{"formula": "Ca4Au2AsP", "sg": "P2/m, #10", "xc": "PBEsol", "heat of formation [eV/atom]": -0.86}
{"formula": "Na4AgI5", "sg": "Immm, #71", "xc": "SCAN", "theoretical minimum direct band gap [eV]": 2.974}
{"formula": "RbCuAg2TeSe", "sg": "Cm, #8", "xc": "PBEsol", "heat of formation [eV/atom]": -0.31}
{"formula": "In4NAs3", "sg": "Pmm2, #25", "xc": "SOGGA", "atomic volume [Å³/atom]": 24.1}
{"formula": "Ag3VTe4", "sg": "P-43m", "case": "-2% biaxial strain in the (110) plane", "xc": "PBEsol", "remark": "without LO-TO splitting", "maximum zone-center phonon frequency (no LO-TO splitting) [cm^-1]": 258}
{"formula": "Ba2Sr2CaO5", "sg": "Cm, #8", "xc": "HSE06", "theoretical band-gap energy [eV]": 3.88}
{"formula": "Nb2CSi", "sg": "Pmm2, #25", "xc": "PBEsol", "bulk elastic modulus [GPa]": 192}
{"formula": "Ga2AlBN4", "sg": "P-42m, #111", "xc": "PBEsol", "heat of formation [eV/atom]": -0.84}
{"formula": "LaScNi2Al2", "sg": "P-3m1, #164", "xc": "HISS+SOC", "theoretical band-gap energy [eV]": 0.00}
{"formula": "zinc-blende aluminium antimonide", "case": "under uniaxial strain of -3% in the [111] direction, other dimensions fixed", "xc": "PBEsol+D3(BJ)", "theoretical band-gap energy [eV]": 0.81, "lab value": "unstrained AlSb (sphalerite, F-43m): band gap 1.58 eV (300 K, indirect)"}
{"formula": "LuAl2GaN4", "sg": "Pmm2, #25", "xc": "r²SCAN", "heat of formation [eV/atom]": -1.30}
{"formula": "AgAl3", "sg": "Pmmm, #47", "xc": "PBEsol", "electronic DOS in a window of about ±0.2 eV centered on the Fermi energy [states/eV per atom]": 0.325, "intraband plasma frequency ωp (isotropic average) [eV]": 9.372, "product of resistivity and electron mean free path, averaged over directions [10⁻¹⁶ Ω m²]": 7.516}
{"formula": "Be2Si2Bi3Sb", "sg": "C2, #5", "xc": "TM", "theoretical minimum direct band gap [eV]": 0.508}
{"formula": "PbTa2O6 (lead metatantalate)", "sg": "P4/mmm, #123", "xc": "SOGGA", "average electronic part of the relative permittivity": 6.144, "long-wavelength refractive index n∞ averaged over polarisation directions": 2.479, "optical anisotropy Δn (ne − no)": -0.069}
{"formula": "NiPt4", "sg": "C2/m", "xc": "PBEsol", "theoretical band-gap energy [eV]": 0.00}
{"formula": "K3ScBr6", "sg": "C2/m, #12", "xc": "rev-vdW-DF2", "remark": "doubtful", "hole effective mass (harmonic mean over directions) [mₑ]": 4.693}
{"formula": "ScPtGa", "sg": "P-6m2, #187", "xc": "HSE06", "second-order elastic constant C13 [GPa]": 79.39, "second-order elastic constant C33 [GPa]": 101.0, "second-order elastic constant C44 [GPa]": 41.81, "Hill-averaged Poisson ratio": 0.333, "polycrystalline longitudinal elastic wave velocity vl [km/s]": 4.223, "polycrystalline transverse sound velocity [km/s]": 2.112}
{"formula": "Rb3TeO3F3", "sg": "R3", "xc": "PBEsol", "second-order elastic constant C33 [GPa]": 35.33, "second-order elastic constant C44 [GPa]": 17.81, "Hill-averaged Poisson ratio": 0.315, "polycrystalline longitudinal elastic wave velocity vl [km/s]": 3.424, "polycrystalline transverse sound velocity [km/s]": 1.778, "Debye temperature from elastic constants [K]": 222.0}
{"formula": "Mg3Hf2ZrO9", "sg": "Cmmm, #65", "xc": "SCAN", "remark": "doubtful: it includes the strain energy of another functional's geometry", "heat of formation [eV/atom]": -2.96}
{"formula": "NiAuSn", "sg": "I4/mmm, #139", "xc": "rev-vdW-DF2", "theoretical band-gap energy [eV]": 0.00}
{"formula": "NiPt", "sg": "R-3m, #166", "case": "(10-10) plane strained biaxially by +2.25%", "xc": "EAM (force field)", "lowest zone-center optical phonon frequency (negative if imaginary) [cm^-1]": 96.58}
{"formula": "SrLa2F8", "sg": "C2/m", "xc": "PBEsol", "remark": "doubtful", "electron effective mass m* [mₑ]": 1.85}
{"formula": "ScSnSbTe4", "sg": "R3m", "case": "+1% uniaxial strain along [0001]", "xc": "r2SCAN+rVV10", "average transverse strain [%]": -0.231}
{"formula": "Ga2AlPTe3", "sg": "Cm, #8", "xc": "HSE06", "atomic volume [Å³/atom]": 27.8}